Calculated properties

Compound & Symmetry & Method & Result \\
\hline
BaSrMnWO6 & F-43m & r2SCAN+U & mean Bader basin volume (Ba) 21.3 Å³; mean Bader basin volume (Sr) 17.1 Å³; mean Bader basin volume (Mn) 9.2 Å³; mean Bader basin volume (W) 8.3 Å³; mean Bader basin volume (O) 13.2 Å³ \\
Sr$_{3}$Pd$_{4}$Zn$_{4}$ & I$\bar{4}$3m, #217 & r2SCAN & energy of formation -0.5 eV per atom \\
La$_{2}$Au$_{3}$Si$_{3}$ & Pmmn, #59 & r2SCAN & unscreened plasma energy of free electrons 3.31 eV; least unscreened plasma energy over polarisations 2.79 eV; lowest plasmon 13.08 eV; sunlight absorbed by an opaque piece 48 %; daylight through a 10 nm film 27 %; width of hyperbolic range 0.00 eV \\
RbBrF$_{2}$ & P6$_{3}$/mmc, #194 & r2SCAN & distance to the next valence band 0.00 eV \\
Cs$_{2}$Mg$_{3}$GeAs$_{4}$ & C222, #21 & r2SCAN+rVV10 & mean Bader charge (Cs) 0.77 e; mean Bader charge (Mg) 1.59 e; mean Bader charge (Ge) 0.34 e; mean Bader charge (As) -1.66 e \\
K2SrP4O12 & I-4 & r2SCAN & electrons per atom (filled shells, K 3p) 6.0; band centre from the valence band top (filled shells, K 3p) -10.51 eV; electrons per atom (filled shells, P 3p) 1.1; band centre from the valence band top (filled shells, P 3p) -5.01 eV; electrons per atom (filled shells, O 2p) 5.0; band centre from the valence band top (filled shells, O 2p) -2.20 eV \\
OsOBrCl & Imm2, #44 & r2SCAN+rVV10 shifted to the HSE06 gap & onset of direct absorption at 10 per μm 1.91 eV \\
Y2Pt3GaAl4 & P-4m2 & r2SCAN & volume 18 Å³ per atom \\